Relaxed structures from a DFT study of Si on P's site at the In core of the 30° Shockley partial in InP (F-43m)

They can include metastable forms and reference structures, such as a clean host or a free molecule. Learned potentials proposed many of the starting structures, and made any amorphous part.

The defect in the dipole's cell (In288P287Si, charge -1), relaxed in r2SCAN:
576
Lattice="22.3452 -20.4671 0.9988 21.172 20.4671 -0.9253 0 0 16.707" pbc="T T T"
P 13.007 9.79 -0.405
In 27.534 7.216 -0.258
P 27.507 9.777 -0.261
In 15.436 10.631 -0.274
In 29.902 10.654 -0.345
P 17.892 6.386 -0.227
P 25.125 6.373 -0.202
In 20.313 7.226 -0.19
P 20.284 9.782 -0.205
In 22.699 10.627 -0.2
P 15.468 13.19 -0.249
P 22.698 13.185 -0.161
In 17.892 14.044 -0.17
In 25.106 14.034 -0.195
In 25.22 3.819 -0.132
P 17.966 16.6 -0.076
P 25.129 16.592 -0.112
In 20.388 17.471 -0.054
In 15.859 0.44 0.034
In 22.94 0.414 0.023
P 13.522 -0.482 0.14
In 27.999 -2.974 0.235
In 13.547 -3.039 0.295
P 30.531 -7.227 0.391
P 32.98 -3.742 0.368
In 11.175 -6.574 0.489
In 32.952 -6.319 0.483
P 11.225 -4.054 0.495
P 8.729 -7.269 0.614
In 6.346 -3.004 0.741
In 35.424 -2.931 0.848
P 6.395 -0.439 0.875
In 4.061 0.471 0.996
P 42.965 -0.438 1.101
In 40.569 0.428 1.168
P 4.409 3.006 1.248
P 35.631 -0.408 1.278
In 6.86 3.835 1.307
P 6.924 6.391 1.422
In 35.912 3.892 1.521
P 9.976 -0.639 1.633
P 35.994 6.441 1.558
In 9.361 7.208 1.617
P 11.893 2.92 1.718
P 33.524 3.092 1.691
In 31.157 7.279 1.721
P 31.114 9.843 1.71
In 11.796 10.674 1.665
In 14.303 3.825 1.844
P 14.244 6.382 1.764
P 28.745 6.394 1.807
P 16.654 9.785 1.825
In 26.318 10.62 1.842
In 28.835 3.838 1.902
P 21.522 6.376 1.904
In 16.669 7.227 1.852
In 23.938 7.22 1.896
P 23.905 9.778 1.884
In 19.076 10.632 1.882
P 19.092 13.191 1.921
P 26.305 13.181 1.877
In 21.508 14.044 1.938
P 31.259 -0.461 1.981
P 19.183 2.975 1.953
P 26.43 2.971 1.958
In 21.599 3.821 1.969
P 21.566 16.603 2.031
In 23.977 17.469 2.002
P 24.174 -0.441 2.108
In 12.245 0.408 2.143
In 19.347 0.426 2.133
In 26.576 0.419 2.072
P 16.946 -0.428 2.184
P 19.53 -17.481 2.3
In 21.934 -16.618 2.251
P 22.011 -14.06 2.336
In 24.423 -13.21 2.342
In 21.995 -6.392 2.339
P 21.929 -3.837 2.262
In 17.101 -2.983 2.3
In 24.342 -2.991 2.27
In 33.513 0.641 2.333
In 17.208 -13.198 2.39
P 24.447 -10.651 2.372
P 17.207 -10.64 2.429
In 19.609 -9.795 2.376
In 26.866 -9.806 2.417
P 19.585 -7.237 2.359
P 26.857 -7.248 2.385
P 14.708 -3.849 2.409
P 29.232 -3.842 2.356
In 31.653 -2.951 2.393
In 14.748 -6.41 2.451
In 29.279 -6.395 2.46
In 9.963 -3.106 2.479
P 31.729 -10.685 2.561
In 12.366 -9.836 2.583
P 12.355 -7.276 2.611
P 34.165 -7.22 2.6
In 7.534 -6.438 2.72
In 36.601 -6.402 2.829
P 7.558 -3.883 2.778
In 7.827 0.43 2.804
P 36.662 -3.846 2.92
In 39.105 -3.005 3.019
P 2.976 -0.438 3.103
P 39.374 -0.458 3.237
In 0.587 0.438 3.163
In 36.981 0.379 3.348
P 8.137 2.931 3.379
P 37.094 2.96 3.573
In 10.594 3.725 3.746
P 10.586 6.31 3.728
In 34.751 7.252 3.662
In 32.376 4.002 3.808
Si 32.341 6.511 3.796
In 13.002 7.214 3.834
P 13.007 9.786 3.773
In 29.939 10.645 3.832
In 27.572 7.225 3.917
P 27.529 9.788 3.919
In 15.433 10.636 3.903
P 15.457 13.198 3.931
P 30.034 2.941 3.968
P 15.526 2.969 3.97
In 17.954 3.816 4.027
In 25.223 3.825 4.039
P 17.887 6.373 3.952
P 25.153 6.381 3.98
In 20.308 7.221 3.987
P 20.287 9.78 3.971
In 22.704 10.63 3.976
P 22.716 13.192 4.014
In 17.881 14.043 4.011
In 25.127 14.048 3.979
In 30.109 0.381 4.106
P 22.817 2.972 4.064
P 17.944 16.6 4.114
P 25.191 16.613 4.061
In 20.364 17.466 4.127
P 27.72 -0.466 4.197
P 20.583 -0.435 4.207
In 15.66 0.423 4.236
In 22.978 0.421 4.189
P 23.132 -17.472 4.338
In 25.55 -16.61 4.343
In 20.722 -2.987 4.346
In 18.309 -16.626 4.397
P 25.632 -14.053 4.435
In 20.797 -13.211 4.431
P 23.206 -7.245 4.436
P 25.559 -3.852 4.378
P 18.321 -3.836 4.38
In 27.979 -3 4.419
P 13.221 -0.437 4.369
P 18.395 -14.064 4.474
In 28.055 -13.207 4.502
P 20.814 -10.65 4.464
P 28.093 -10.646 4.517
In 16.003 -9.792 4.528
In 23.226 -9.802 4.457
P 15.983 -7.238 4.52
In 18.381 -6.39 4.45
In 25.625 -6.405 4.462
P 32.992 -3.731 4.543
In 13.474 -2.991 4.476
P 13.624 -10.653 4.624
In 30.52 -9.794 4.63
P 30.534 -7.223 4.568
In 11.114 -6.367 4.673
In 32.954 -6.311 4.659
P 11.057 -3.77 4.689
P 8.731 -7.26 4.798
In 6.434 -2.998 4.908
In 35.462 -2.973 5.019
P 6.74 -0.437 4.998
In 4.295 0.429 5.137
In 33.6 0.633 5.134
P 42.884 -0.442 5.292
In 40.492 0.431 5.372
P 4.447 2.984 5.413
P 35.855 -0.483 5.481
In 6.885 3.818 5.464
P 6.935 6.381 5.584
In 35.935 3.904 5.677
P 36.002 6.45 5.741
In 9.366 7.208 5.786
In 11.796 10.676 5.84
P 11.841 2.886 5.926
P 33.565 3.068 5.864
P 14.23 6.359 5.945
In 31.152 7.293 5.882
P 31.114 9.853 5.935
In 14.274 3.794 6.032
In 28.823 3.842 6.021
P 28.748 6.4 6.02
In 16.658 7.216 6.026
P 16.65 9.776 5.998
In 26.317 10.614 6.014
P 19.191 2.974 6.127
P 26.421 2.972 6.132
In 21.605 3.821 6.144
P 21.525 6.376 6.079
In 23.94 7.218 6.066
P 23.904 9.775 6.06
In 19.073 10.626 6.055
P 19.095 13.185 6.092
P 26.299 13.173 6.059
In 21.51 14.044 6.106
P 31.465 -0.391 6.178
P 21.574 16.603 6.193
In 23.984 17.478 6.158
P 16.968 -0.438 6.281
P 24.147 -0.445 6.302
In 19.363 0.424 6.268
In 26.539 0.419 6.271
In 21.92 -16.614 6.431
P 21.925 -3.839 6.45
P 19.513 -17.478 6.476
P 22.005 -14.056 6.515
In 24.416 -13.199 6.521
P 24.448 -10.641 6.549
P 19.583 -7.236 6.544
In 21.993 -6.394 6.522
P 14.709 -3.859 6.536
P 29.257 -3.82 6.53
In 17.1 -2.991 6.455
In 24.338 -2.994 6.452
In 17.216 -13.194 6.584
P 17.209 -10.636 6.612
In 19.611 -9.794 6.559
In 26.869 -9.797 6.597
P 26.866 -7.238 6.562
In 14.754 -6.418 6.605
In 29.29 -6.379 6.636
In 31.68 -2.907 6.569
In 12.103 0.4 6.564
P 31.73 -10.685 6.736
In 12.367 -9.84 6.692
P 12.358 -7.282 6.7
P 34.162 -7.219 6.777
In 7.529 -6.453 6.905
In 9.927 -3.105 6.918
In 36.596 -6.402 7.019
P 7.526 -3.902 6.999
P 36.648 -3.848 7.129
In 39.085 -2.99 7.208
P 3.007 -0.426 7.19
In 7.683 0.448 7.231
In 0.61 0.438 7.278
P 39.313 -0.44 7.462
In 36.919 0.458 7.603
P 8.092 2.967 7.581
P 9.932 -0.629 7.743
P 37.099 3.01 7.758
In 34.753 7.268 7.828
In 10.562 3.745 7.942
In 32.373 3.911 7.94
P 10.576 6.324 7.907
P 13.007 9.79 7.948
P 32.341 6.463 7.976
In 12.997 7.218 8.01
In 29.904 10.655 8.017
P 15.555 2.974 8.142
P 30.002 3.005 8.126
P 17.893 6.386 8.126
In 27.539 7.214 8.099
P 20.284 9.782 8.147
P 27.509 9.776 8.103
In 15.436 10.631 8.079
P 15.468 13.191 8.106
In 30.182 0.461 8.207
P 22.811 2.967 8.246
In 17.969 3.835 8.197
In 25.22 3.819 8.217
P 25.129 6.374 8.165
In 20.313 7.226 8.161
In 22.7 10.627 8.15
P 22.699 13.185 8.191
In 17.891 14.044 8.182
In 25.106 14.034 8.155
P 25.13 16.591 8.24
P 27.786 -0.432 8.343
P 17.965 16.6 8.277
In 20.388 17.471 8.298
P 20.534 -0.434 8.394
In 15.859 0.44 8.388
In 22.94 0.414 8.377
P 23.14 -17.473 8.502
In 25.561 -16.613 8.5
In 20.7 -2.987 8.524
P 13.522 -0.482 8.494
In 18.327 -16.618 8.584
P 25.636 -14.056 8.6
In 20.808 -13.206 8.616
P 20.823 -10.646 8.643
In 23.233 -9.797 8.638
P 23.217 -7.239 8.613
In 18.359 -6.395 8.628
In 25.635 -6.392 8.638
P 18.293 -3.836 8.56
P 25.578 -3.836 8.553
In 13.547 -3.039 8.648
In 27.999 -2.974 8.587
P 18.41 -14.059 8.662
In 28.063 -13.22 8.668
P 28.094 -10.655 8.692
In 15.978 -9.805 8.701
P 15.953 -7.243 8.7
P 30.531 -7.227 8.746
P 32.976 -3.741 8.722
P 13.57 -10.636 8.796
In 30.52 -9.799 8.805
In 11.175 -6.573 8.837
In 32.951 -6.318 8.838
P 11.225 -4.054 8.85
P 8.73 -7.268 8.983
In 6.346 -3.004 9.092
In 35.417 -2.924 9.202
P 6.395 -0.439 9.227
In 4.061 0.471 9.348
P 42.966 -0.439 9.455
In 40.57 0.426 9.521
P 35.621 -0.394 9.631
P 4.41 3.006 9.601
In 6.861 3.836 9.66
P 6.926 6.392 9.775
In 35.924 3.886 9.87
P 35.969 6.438 9.909
P 9.976 -0.638 9.986
P 33.519 3.128 10.04
In 9.363 7.209 9.971
In 11.797 10.676 10.018
P 11.892 2.921 10.072
P 14.243 6.382 10.116
In 31.149 7.283 10.059
P 31.123 9.834 10.086
In 14.303 3.825 10.197
In 28.833 3.83 10.239
P 28.758 6.39 10.183
In 16.668 7.227 10.204
In 23.928 7.222 10.25
P 16.654 9.784 10.178
P 23.899 9.78 10.239
In 19.074 10.633 10.234
In 26.309 10.626 10.193
P 26.301 13.185 10.232
P 31.264 -0.449 10.331
P 19.182 2.973 10.307
P 26.429 2.973 10.311
In 21.596 3.821 10.322
P 21.516 6.375 10.259
P 19.092 13.191 10.274
In 21.506 14.045 10.289
In 26.579 0.42 10.424
P 21.566 16.603 10.383
In 23.976 17.47 10.354
P 16.945 -0.431 10.538
P 24.177 -0.44 10.463
In 12.245 0.408 10.497
In 19.346 0.424 10.487
In 21.937 -16.618 10.606
P 21.929 -3.837 10.616
In 24.343 -2.99 10.623
P 19.533 -17.483 10.653
P 22.016 -14.061 10.694
In 24.427 -13.208 10.697
P 24.449 -10.649 10.727
In 19.606 -9.797 10.73
P 19.583 -7.24 10.712
P 26.859 -7.245 10.739
In 21.993 -6.393 10.693
P 29.234 -3.835 10.71
In 17.1 -2.986 10.653
In 31.655 -2.943 10.746
In 33.51 0.666 10.686
In 17.198 -13.198 10.751
P 17.2 -10.641 10.78
In 26.868 -9.803 10.771
In 14.748 -6.413 10.801
In 29.28 -6.39 10.814
P 14.707 -3.853 10.763
In 9.962 -3.105 10.832
P 31.73 -10.684 10.915
In 12.371 -9.831 10.916
P 12.353 -7.275 10.963
P 34.165 -7.218 10.954
In 7.528 -6.428 11.075
P 7.556 -3.876 11.134
In 36.6 -6.396 11.181
In 7.826 0.432 11.157
P 36.66 -3.839 11.273
In 39.106 -3.006 11.371
P 2.977 -0.437 11.456
In 0.588 0.437 11.516
P 39.372 -0.458 11.59
In 36.979 0.378 11.702
P 8.137 2.932 11.732
P 37.099 2.96 11.924
In 34.774 7.261 12.018
In 10.594 3.726 12.099
P 10.586 6.31 12.082
P 32.344 6.517 12.148
P 13.007 9.787 12.126
In 32.386 3.99 12.16
In 13.002 7.214 12.187
In 29.923 10.657 12.185
P 15.524 2.967 12.323
P 30.037 2.974 12.319
P 17.881 6.372 12.305
P 25.145 6.381 12.333
In 20.3 7.222 12.34
In 27.554 7.235 12.27
P 20.282 9.78 12.324
P 27.519 9.794 12.272
In 15.433 10.637 12.256
In 22.697 10.634 12.329
P 15.457 13.199 12.282
In 25.121 14.053 12.333
P 22.815 2.971 12.418
In 17.952 3.815 12.38
In 25.221 3.824 12.392
P 22.711 13.194 12.367
In 17.882 14.043 12.364
P 25.188 16.617 12.415
In 22.977 0.42 12.542
In 30.127 0.396 12.461
P 17.945 16.6 12.466
In 20.365 17.465 12.48
P 20.582 -0.439 12.561
P 27.735 -0.447 12.552
In 15.659 0.422 12.589
P 23.135 -17.473 12.691
In 18.316 -16.629 12.749
In 25.553 -16.609 12.696
P 18.317 -3.844 12.734
P 25.566 -3.844 12.732
In 20.719 -2.991 12.7
P 13.22 -0.439 12.723
P 18.392 -14.066 12.827
P 25.637 -14.053 12.789
In 20.797 -13.21 12.784
P 20.813 -10.649 12.817
In 23.226 -9.8 12.811
P 23.209 -7.242 12.79
In 18.374 -6.4 12.804
In 25.628 -6.399 12.816
In 13.474 -2.993 12.83
In 27.986 -2.988 12.773
In 28.058 -13.205 12.855
P 28.095 -10.644 12.871
In 15.996 -9.808 12.881
P 15.972 -7.253 12.874
P 30.536 -7.22 12.921
P 32.992 -3.726 12.896
P 13.597 -10.659 12.977
In 30.522 -9.792 12.983
In 11.112 -6.367 13.026
In 32.956 -6.308 13.012
P 11.056 -3.771 13.043
P 8.727 -7.253 13.151
In 6.43 -2.991 13.261
In 35.459 -2.966 13.373
P 6.739 -0.432 13.351
In 4.294 0.432 13.491
In 33.598 0.658 13.484
P 42.885 -0.442 13.645
In 40.494 0.43 13.724
P 35.844 -0.471 13.836
P 4.447 2.986 13.768
In 6.885 3.819 13.818
P 6.937 6.382 13.938
In 35.951 3.895 14.034
P 35.978 6.443 14.097
In 9.367 7.209 14.14
P 33.565 3.105 14.22
In 31.14 7.294 14.25
In 11.797 10.677 14.193
P 11.841 2.886 14.279
P 14.228 6.359 14.299
P 31.12 9.842 14.265
In 14.273 3.794 14.386
In 28.821 3.837 14.391
P 21.516 6.374 14.43
P 28.75 6.395 14.352
In 16.656 7.216 14.381
In 23.928 7.22 14.417
P 16.649 9.776 14.351
P 23.896 9.777 14.412
In 19.071 10.626 14.411
In 26.306 10.621 14.369
P 19.094 13.185 14.446
P 26.294 13.178 14.411
P 31.473 -0.378 14.537
P 19.189 2.973 14.48
P 26.42 2.974 14.486
In 21.602 3.82 14.498
In 21.509 14.045 14.462
P 21.573 16.604 14.548
In 23.983 17.479 14.513
P 16.967 -0.44 14.634
In 19.362 0.422 14.621
In 26.542 0.421 14.627
P 24.15 -0.444 14.655
P 19.516 -17.48 14.828
In 21.923 -16.615 14.783
P 21.926 -3.839 14.803
In 17.099 -2.994 14.809
In 24.339 -2.993 14.806
P 22.009 -14.057 14.864
In 17.205 -13.194 14.929
In 24.419 -13.197 14.872
P 24.45 -10.64 14.902
In 19.607 -9.796 14.912
P 19.58 -7.239 14.897
P 26.869 -7.234 14.915
In 21.991 -6.395 14.875
P 14.707 -3.862 14.889
P 29.262 -3.812 14.884
In 31.685 -2.9 14.924
In 12.102 0.4 14.918
P 17.201 -10.638 14.968
In 26.871 -9.794 14.95
In 14.754 -6.421 14.962
In 29.293 -6.373 14.99
P 31.731 -10.685 15.089
In 12.371 -9.836 15.063
P 12.356 -7.282 15.054
P 34.163 -7.218 15.129
In 7.521 -6.444 15.256
In 9.926 -3.104 15.272
In 36.598 -6.402 15.37
P 7.524 -3.895 15.35
P 36.65 -3.848 15.477
P 3.007 -0.425 15.544
In 39.087 -2.991 15.561
In 0.61 0.438 15.632
In 7.683 0.449 15.586
P 39.315 -0.441 15.813
P 8.092 2.968 15.935
In 36.921 0.455 15.959
P 9.932 -0.628 16.097
P 37.1 3.008 16.118
In 34.753 7.266 16.207
In 10.562 3.745 16.296
In 32.375 3.911 16.323
P 10.576 6.324 16.261
P 32.341 6.462 16.299
In 12.997 7.218 16.365
P 15.555 2.974 16.496
P 30.002 3.007 16.49
In 30.183 0.463 16.569
P 22.81 2.967 16.598
In 17.969 3.835 16.551
P 20.534 -0.434 16.746
P 27.787 -0.431 16.698
P 23.14 -17.473 16.856
In 18.327 -16.619 16.935
In 25.56 -16.612 16.854
P 18.293 -3.836 16.913
P 25.579 -3.836 16.906
In 20.7 -2.987 16.877
P 18.408 -14.059 17
P 25.636 -14.055 16.954
In 20.807 -13.206 16.96
In 28.063 -13.22 17.022
P 28.094 -10.655 17.044
P 20.822 -10.646 16.994
In 23.233 -9.797 16.989
P 23.217 -7.239 16.966
In 18.359 -6.395 16.983
In 25.635 -6.392 16.991
In 15.977 -9.805 17.064
P 15.953 -7.243 17.056
P 13.569 -10.637 17.161
In 30.52 -9.799 17.158
